When Na2ScCrSe4 (P2/m, #10) is calculated with SOGGA11, the highest spin moment of any atom is 2.929 Bohr magnetons.
When BaZrP2 (C2/m) is calculated with rev-vdW-DF2, the electronic DOS in a window of about ±0.4 eV centered on the Fermi energy is 0.225 states/eV per atom.
When Sc3Ru2Cu (P4/mmm, #123) is calculated with PBEsol, the formation energy is -0.49 eV per atom.
When a (010)-oriented surface of scandium sesquiselenide (Sc2Se3) (P2_1/m, #11) (5.7 Å film) is calculated with HSE06, the IP is 5.93 eV.
When a (10-10)-oriented surface of Y2PtTe (R-3m, #166) (10.6 Å film) is calculated with r2SCAN, the WF is 3.39 eV.
When a neutral oxygen vacancy (V_O) in NpCuPO (P4/nmm, #129) (32-atom cell) is calculated with r2SCAN, the electronic DOS in a window of about ±0.4 eV centered on the Fermi energy is 0.361 states/eV per atom, the spin polarisation in the vicinity of the Fermi level is 83.90 %, the total spin moment m_s of the cell is 26.19 Bohr magnetons and the highest spin moment of any atom is 3.364 Bohr magnetons.
When WNi6Ga (P4/mmm, #123) is calculated with r2SCAN+SOC, the electronic DOS in a window of about ±0.4 eV centered on the Fermi energy is 0.690 states/eV per atom.
When Mg2Sc2Ag3Zn (P-4m2) is calculated with HSE06, the formation energy is -0.28 eV per atom.
When a palladium dopant on a platinum site (Pd_Pt) (next to 9 Cu and 3 Pt) in PtCu (Pmc2_1, #26) (1 in 12) is calculated with HSE06, the substitution energy E_sub is -0.01 eV.
When a sheet of CaFAt (P4/nmm) (3 layers) is calculated with HSE06+D3, the theoretical band gap is 3.97 eV.
We ran HSE06 on a (11-20)-oriented surface of MgPbSSe (P-6m2, #187) (4.0 Å film) and found that its electron affinity χ is 3.08 eV.
When Cu6Zn5Ge (P2/m) is calculated with PET-OMat-S (machine-learned potential), the lowest Γ-point phonon frequency excluding acoustic modes (imaginary reported as negative) is 80.83 cm⁻¹.
When an ultrathin sheet of Mn2GeBr6 (C2/m, #12) (1 layer) is calculated with vdW-DF-C09, the effective mass of electrons is 1.49 m_0.
When a neutral niobium vacancy (V_Nb) in Mg2NbRh4In (P4/mmm, #123) (32-atom cell) is calculated with PBEsol, the electronic DOS in a window of about ±0.4 eV centered on the Fermi energy is 0.341 states/eV per atom.
We ran BEEF-vdW on Sc10FeRu (P-1) and found that its electronic DOS in a window of about ±0.4 eV centered on the Fermi energy is 1.229 states/eV per atom and its Sc5Fe–Sc5Ru mixing energy (C2/m endmembers as reference) is 2.293 meV per atom.
We ran r2SCAN on monoclinic cobalt monogermanide (C2/m, #12) and found that its formation energy is -0.09 eV per atom.
When a vanadium dopant on a chromium site (site 1 of 2) in Cr3Se4 (P-1, #2) (1 in 12) is calculated with PBEsol, the substitution energy E_sub is -0.71 eV.
We ran r2SCAN+D3(BJ) on Hf2Zr3S7Se3 (Cm, #8) and found that its V/N is 23.5 A^3/atom.
We ran PET-OMat-S (machine-learned potential) on In2GaTe3 (C2/m, #12) and found that its V/N is 29.7 A^3/atom.
When a (010)-oriented surface of Y2Rh2In (Immm, #71) (5.8 Å film) is calculated with SevenNet-l3i5 (machine-learned potential), the surface energy per unit area is 1.21 J m⁻².
When TiNb2Ru3 (P-3m1, #164) is calculated with PET-OMAD-S (machine-learned potential), the formation energy is -0.35 eV per atom.
We ran PBEsol on the (11-20) surface of YScAl2N4 (R3m) (4.7 Å film) (remark: doubtful: the cell isn't fully relaxed) and found that its theoretical smallest valence-to-conduction band gap at the same k-point is 1.269 eV.
We ran r2SCAN+D3(BJ)-ATM on a neutral palladium-on-scandium antisite (Pd_Sc) (site 2 of 2) in Sc3Pd12Sb (P4/mmm, #123) (32-atom cell, from the pure elements) and found that its formation enthalpy is 3.47 eV.
We ran PBEsol on Sr substituting for Rb (7-fold site) in Rb2LiAsO4 (P21) (1 in 8) (remark: doubtful: it relaxed to a cell whose proportions differ from the given one's by over 8%) and found that its total spin moment m_s of the cell is 1 Bohr magnetons and its highest spin moment of any atom is 0.232 Bohr magnetons.